First-principles data

r2SCAN+rVV10 predicts that the reaction O-H* + PCl3 → O-PCl2* + HCl on SiOCH model surface of methylated a-SiO2 (2.8 Si-CH3/nm², 1.4 OH/nm²) (1.45 nm² supercell) (remark: one patch of a glass that a learned potential made; the slab may have a lower form) has a d(P–O) of the new bond in the product of 1.61 Å.